Calculated properties

Task: estimate the r²SCAN+U result for Fe$_{9}$O$_{10}$ (P$\bar{1}$).
Answer: calculated density 5.55 g/cm³ and energy relative to competing phases 42 meV atom⁻¹

Q: What does r2SCAN give for ZrIn (P4/mmm)?
A: The calculated density is 7.79 g/cm³, the energy relative to competing phases is -34 meV atom⁻¹, the atomisation energy per atom is 4.47 eV atom⁻¹ and the density of states at the Fermi level is 0.58 per eV per atom.

Q: What does r²SCAN+U give for Ba$_{2}$MgCoV$_{2}$F$_{14}$ (C2/c)?
A: The calculated density is 4.58 g/cm³ and the energy relative to competing phases is 29 meV atom⁻¹.

Task: estimate the r2SCAN result for BaCa$_{2}$Y$_{6}$O$_{12}$ (P$\bar{6}$).
Answer: calculated density 5.14 g/cm³, energy relative to competing phases 39 meV atom⁻¹ and atomisation energy per atom 6.71 eV atom⁻¹

Task: estimate the r²SCAN+rVV10 result for NaAuTe (P6$_{3}$/mmc).
Answer: calculated density 7.49 g/cm³, energy relative to competing phases 15 meV atom⁻¹, atomisation energy per atom 3.04 eV atom⁻¹ and density of states at the Fermi level 0.03 per eV per atom

Q: What does r2SCAN give for Zr$_{2}$PtAl$_{3}$ (R$\bar{3}$m)?
A: The calculated density is 7.37 g/cm³, the energy relative to competing phases is -17 meV atom⁻¹, the atomisation energy per atom is 5.53 eV atom⁻¹ and the density of states at the Fermi level is 0.30 per eV per atom.

Task: estimate the r²SCAN+rVV10 result for Mg$_{4}$Al$_{6}$O$_{13}$ (I$\bar{4}$3m).
Answer: calculated density 2.73 g/cm³, energy relative to competing phases 141 meV atom⁻¹ and atomisation energy per atom 6.04 eV atom⁻¹

Q: What does r²SCAN+rVV10 give for La$_{2}$N$_{2}$S (C2/c)?
A: The calculated density is 5.94 g/cm³, the energy relative to competing phases is -53 meV atom⁻¹ and the atomisation energy per atom is 6.07 eV atom⁻¹.

Task: estimate the rev-vdW-DF2 result for CuSb (P6$_{3}$/mmc).
Answer: calculated density 7.86 g/cm³, energy relative to competing phases 31 meV atom⁻¹ and density of states at the Fermi level 0.48 per eV per atom

Q: What does r2SCAN give for FeSi-type RhSn?
A: The calculated density is 10.75 g/cm³, the energy relative to competing phases is 27 meV atom⁻¹, the atomisation energy per atom is 4.81 eV atom⁻¹ and the density of states at the Fermi level is 0.22 per eV per atom.

Task: estimate the r2SCAN result for In$_{4}$PS$_{8}$ (F$\bar{4}$3m).
Answer: calculated density 4.20 g/cm³, energy relative to competing phases 221 meV atom⁻¹, atomisation energy per atom 3.26 eV atom⁻¹ and density of states at the Fermi level 0.11 per eV per atom

Task: estimate the r2SCAN result for TiW (Fd$\bar{3}$m).
Answer: calculated density 11.93 g/cm³, energy relative to competing phases 36 meV atom⁻¹, atomisation energy per atom 6.34 eV atom⁻¹ and density of states at the Fermi level 1.38 per eV per atom